Calculated properties

According to r²SCAN+rVV10, C16H6S6 (space group C2/c) has an average partial charge on carbon by Bader partitioning of -0.13 e, an average partial charge on hydrogen by Bader partitioning of 0.08 e and an average partial charge on sulfur by Bader partitioning of 0.28 e.

At the DFT (r2SCAN) level, Ga2ZnSr4 (space group I4/mmm) shows an average partial charge on strontium by Bader partitioning of 1.22 e, an average partial charge on zinc by Bader partitioning of -1.42 e and an average partial charge on gallium by Bader partitioning of -1.73 e.

At the DFT (r2SCAN) level, V2CuAg2BaO8 (space group P-1) shows an average partial charge on silver by Bader partitioning of 0.70 e, an average partial charge on barium by Bader partitioning of 1.65 e, an average partial charge on copper by Bader partitioning of 1.28 e, an average partial charge on vanadium by Bader partitioning of 2.21 e and an average partial charge on oxygen by Bader partitioning of -1.10 e.

At the DFT (r2SCAN) level, CoFeSc4 (space group P4/mmm) shows an average partial charge on scandium by Bader partitioning of 1.15 e, an average partial charge on iron by Bader partitioning of -2.25 e and an average partial charge on cobalt by Bader partitioning of -2.35 e.

At the DFT (r2SCAN) level, Ga2Ag2La (space group P4/nmm) shows an average partial charge on lanthanum by Bader partitioning of 1.57 e, an average partial charge on silver by Bader partitioning of -0.69 e and an average partial charge on gallium by Bader partitioning of -0.10 e.

At the DFT (r2SCAN) level, SrNiP2 (space group Cmcm) shows an average partial charge on strontium by Bader partitioning of 1.39 e, an average partial charge on nickel by Bader partitioning of 0.02 e and an average partial charge on phosphorus by Bader partitioning of -0.71 e.

At the DFT (r2SCAN) level, BiPd4Mn (space group C2/m) shows an average partial charge on manganese by Bader partitioning of 0.91 e, an average partial charge on palladium by Bader partitioning of -0.35 e and an average partial charge on bismuth by Bader partitioning of 0.49 e.

According to DFT (r2SCAN), InRh4Sb3 (space group Pm) has an average partial charge on rhodium by Bader partitioning of -0.53 e, an average partial charge on indium by Bader partitioning of 0.64 e and an average partial charge on antimony by Bader partitioning of 0.49 e.

At the r²SCAN+rVV10 level, C9H8N2O7S (space group P-1) shows an average partial charge on carbon by Bader partitioning of 0.23 e, an average partial charge on hydrogen by Bader partitioning of 0.39 e, an average partial charge on oxygen by Bader partitioning of -1.09 e, an average partial charge on nitrogen by Bader partitioning of -0.51 e and an average partial charge on sulfur by Bader partitioning of 3.43 e.

According to DFT (r2SCAN), HfZrCo2Sb2 (space group Pm) has an average partial charge on hafnium by Bader partitioning of 1.56 e, an average partial charge on zirconium by Bader partitioning of 1.51 e, an average partial charge on cobalt by Bader partitioning of -0.95 e and an average partial charge on antimony by Bader partitioning of -0.59 e.

According to r²SCAN+rVV10, SnKRbSe3 (space group P-1) has an average partial charge on rubidium by Bader partitioning of 0.82 e, an average partial charge on potassium by Bader partitioning of 0.82 e, an average partial charge on tin by Bader partitioning of 1.25 e and an average partial charge on selenium by Bader partitioning of -0.96 e.

At the DFT (r2SCAN) level, Rh6Fe3Cr (space group P21/m) shows an average partial charge on chromium by Bader partitioning of 0.90 e, an average partial charge on iron by Bader partitioning of 0.66 e and an average partial charge on rhodium by Bader partitioning of -0.48 e.

According to DFT (r2SCAN), Cu3RuS4 (space group I-42m) has an average partial charge on copper by Bader partitioning of 0.60 e, an average partial charge on ruthenium by Bader partitioning of 0.76 e and an average partial charge on sulfur by Bader partitioning of -0.64 e.

According to DFT (r2SCAN), Hf2TiAl3 (space group P63/mmc) has an average partial charge on hafnium by Bader partitioning of 0.87 e, an average partial charge on titanium by Bader partitioning of 0.70 e and an average partial charge on aluminum by Bader partitioning of -0.81 e.

At the DFT (r2SCAN) level, Al2GaPtCa (space group I4mm) shows an average partial charge on calcium by Bader partitioning of 1.42 e, an average partial charge on platinum by Bader partitioning of -3.03 e, an average partial charge on gallium by Bader partitioning of -1.49 e and an average partial charge on aluminum by Bader partitioning of 1.55 e.

According to DFT (r2SCAN), Ba6NiPtAu2 (space group R3) has an average partial charge on barium by Bader partitioning of 1.04 e, an average partial charge on nickel by Bader partitioning of -1.50 e, an average partial charge on platinum by Bader partitioning of -1.76 e and an average partial charge on gold by Bader partitioning of -1.48 e.